Calculated properties

Q: What does HSE06 defect energies in mass action give for 4H-SiC grown at T = 1600 °C with anion share 1 and doped with Ga to 10^18.6 cm^-3 (remark: in holes, at the solubility limit)?
A: The log₁₀ of the upper limit on doping in cm⁻³ is 16.61.

Task: estimate the B3LYP-D3(BJ) saddle energies with OrbMol vibrations in transition-state theory and a hole-coating simulation result for SiH2Cl(SMe), 300 °C.
Answer: log10 of the exposure required to coat the hole, in Pa·s 3.05

Task: estimate the DFT (r2SCAN) result for Ca$_{2}$MgGe$_{2}$ [P4/mbm].
Answer: cell volume per atom 24.1 A^3/atom

Task: estimate the DFT (r2SCAN) result for a hydrogen interstitial (H$_{\mathrm{i}}$) in TiCoGa$_{5}$ [P4/mmm].
Answer: interstitial hydrogen binding energy -0.89 eV, volume occupied by a single inserted H atom 3.6 Å3 and net cell magnetic moment change ΔM for one added H atom 0.00 μ_B

Q: What does DFT (PBE) give for CsRb$_{3}$Zn$_{2}$O$_{4}$ [Cm]?
A: The cell volume per atom is 20.9 A^3/atom.

Q: What does our DFT code (PBEsol) give for Si: the Si(001) surface with 1 B, 1 Ge and 1 Si added, structure 0cf4b2?
A: The energy difference ΔE with respect to the starting configuration is -1.37 eV.

Q: What does DFT (r2SCAN) give for NpPt$_{2}$Si$_{2}$ [P4/nmm] (remark: the magnetic order is undecided)?
A: The largest atomic magnetic moment is 3.71 μ_B, the saturation magnetisation μ_0M_s is 0.00 T, the magnitude of the spin polarisation P at the Fermi energy is 0.0 % and the FM stabilisation energy against the most favourable competing order is -1 meV per magnetic atom.

Q: What does DFT (r2SCAN) give for rhombohedral Ba$_{2}$BiSbO$_{6}$?
A: The magnetization M is 0.00 μB per atom.

Q: What does DFT (r2SCAN) give for La$_{2}$Rh$_{3}$Ga [R$\bar{3}$m]?
A: The calculated bandgap energy is 0.00 eV.

Q: What does r2SCAN+rVV10 give for β-CuI [P6$_{3}$mc]?
A: The magnetization M is 0.00 μB per atom.

Task: estimate the DFT (PBE) result for LaB$_{6}$ [Pm$\bar{3}$m].
Answer: magnetization M 0.00 μB per atom

Q: What does VASP (PBEsol) give for a crystal of GaSb with beryllium doping of 10^19.2 per cm³, thermally annealed at 400 °C following 500 °C growth at anion share 0.8 under hydrogen at 10^−1 bar?
A: The log10 of the hole concentration in cm⁻³ is 19.24, the acceptor level E$_{A}$ is 0.0100 eV, the log₁₀ of the solubility C$_{sol}$ in cm⁻³ is 20.32 and the μ − μ$_{sat}$ is -0.441 eV.

Task: estimate the DFT (r2SCAN) result for Pt$_{3}$Ga$_{2}$Al$_{4}$ [P$\bar{3}$m1].
Answer: magnetization M 0.00 μB per atom

Q: What does r2SCAN+rVV10 give for Tl2MgS2 [P-3m1]?
A: The crystal density is 6.69 g/cm3, the formation energy ΔE$_{cp}$ relative to the most competing phases is 31 meV per atom and the cohesive energy (E$_{coh}$) is 3.44 eV atom⁻¹.

Q: What does HSE (25% exact exchange in Si, 33% in Ge) defect energies with mass action give for SiGe grown at 900 °C with 47% Ge and Ga doping of 10^19.5 cm⁻³?
A: The log10 of the hole concentration in cm⁻³ is 19.50 and the μ − μ$_{sat}$ is -0.371 eV.

Q: What does HSE (25% exact exchange, 33% in cubic BN) defect energies in mass action give for B-doped diamond (C) grown at 1500 °C with a dopant concentration of 10^19.3 cm⁻³ (remark: an upper limit)?
A: The log10 of the compensating charge concentration in cm⁻³ is 12.

Task: estimate the DFT (r2SCAN) result for Pb$_{3}$ErRhO$_{6}$ [R$\bar{3}$c].
Answer: crystal density 10.11 g/cm3

Q: What does our DFT code (PBE) give for the TaC gate on 1.8 nm HfO$_{2}$ with a 0.5 nm SiO$_{2}$ interfacial layer, 3 C in the oxygen plane and 4 Hf in the plane of contact?
A: The threshold voltage (Vt) is 0.350 V, the log₁₀ of the leakage current density through the gate stack is -2.91 A/cm², the sheet carrier concentration in the channel is 6.31 10¹²/cm², the metal gate EWF is 4.54 eV and the W$_{sep}$ is 8.32 J m⁻².

Q: What does DFT (PBE) give for Ni$_{2}$P [Fm$\bar{3}$m]?
A: The crystal density is 6.80 g/cm3, the formation energy ΔE$_{cp}$ relative to the most competing phases is -22 meV per atom, the cohesive energy (E$_{coh}$) is 4.84 eV atom⁻¹ and the total density of states (TDOS) at E$_{F}$ is 0.83 per eV per atom.
In experiments on Ni2P (P-62m), the density is 7.2 g/cm³ (pycnometry).

Q: What does DFT (PBE) give for antiperovskite Ba$_{3}$SnO (110) [Pm$\bar{3}$m] (alt. termination)?
A: The specific surface energy is 0.73 J m⁻².

Q: What does DFT (r2SCAN) give for the (111) surface of CuPt2S4 [Fd-3m]?
A: The specific surface energy is 0.54 J m⁻².

Q: What does DFT (r2SCAN) give for SrAl$_{2}$S$_{4}$ [I422]?
A: The cell volume per atom is 23.7 A^3/atom.

Task: estimate the hybrid DFT (HSE06) result for PbCuBr$_{3}$ [Cmcm].
Answer: calculated smallest direct band-gap energy E$_{g}$,dir 2.68 eV

Q: What does r2SCAN+rVV10 give for PbHgF$_{6}$ [R$\bar{3}$]?
A: The highest hole effective mass in any crystal direction is 3.45 m0, the splitting between the top two valence bands at the VBM is 0.00 eV, the closest approach in energy of the next band to the lowest conduction band in the vicinity of the CBM is 4.31 eV and the minimum splitting between the top two valence bands near the VBM is 0.00 eV.